Computed values

Within r²SCAN, hydrogen interstitial (H_i) in a-In-Ga-Zn-O with In:Ga:Zn = 1:3:2 (over 32 sampled electron-trap-capable sites, EC − EF = 0 eV) (remark: a learned potential made the glass) is found to have a share of sites whose stable charge is +1 of 100 %.

Within r2SCAN+rVV10, monoclinic (P21/c) ZrO2 with Sr on 6.25% of the cation sites and compensating vacancies on 3.12% of the O sites, with the dopants filling adjacent cation planes in turn, normal to the polar phase's b axis (stress-free, Zr30Sr2O62 cell) (remark: not checked against measurements) is found to have a mean optical permittivity of 4.78.

Within r2SCAN+rVV10, GaCl3 adsorbed on amorphous SiO2 surface with an OH density of 4.1 nm⁻² (surface cell area 1.45 nm²) (remark: one patch of a glass that a learned potential made; the slab has a lower form) is found to have a shortest distance from the molecule's Ga to the surface's O of 1.99 Å, a shortest distance from the molecule's Cl to the surface's H of 2.29 Å, an elongation of the molecule's most stretched Ga-Cl bond on adsorption of 4 % and a net Bader charge of the adsorbed molecule of -0.07 e.

Within PBEsol on r2SCAN+rVV10 geometries, a free-standing (111) film of 5 cation layers cut from polar orthorhombic (Pca21) HfO2 (polar axis c, with 1 × (O added as a peroxide) on each face per 45 Å² cell) (remark: not checked against measurements) is found to have an energy of the crystal that it was cut from relative to the bulk monoclinic (P21/c) phase of 60.0 meV per cation and a vacuum level at the polarization's positive face minus that at its negative face of -2.30 eV.